| Crystal | Space group | Theory | Remark | Energy relative to the composition-weighted average of Cs₂YAsSe and Cs₂ScAsSe in their P-6m2 forms [meV atom⁻¹] |
|---|---|---|---|---|
| Cs₆YSc₂As₃Se₃ | P-62m | PET-OMAD-S (machine-learned potential) | doubtful: the cell and its end members may not have kept one structure | -1.147 |